Computed values

## clean CoSi₂(111) surface with Si–Co–Si trilayer termination, Cl atom (in Cl2In; bonded to In, and to Si of the surface) of reacted InCl3 (split into Cl2In (on Co and Si) and Cl (on Co and Si)), θ = 0.91 nm⁻²
r2SCAN+rVV10 results
remark: other products may be lower
bond distance R(Cl–In): 2.77 Å
Cl–Si bond length to the surface: 2.21 Å
vertical distance above the highest heavy atom of the adsorbate-free surface: 2.1 Å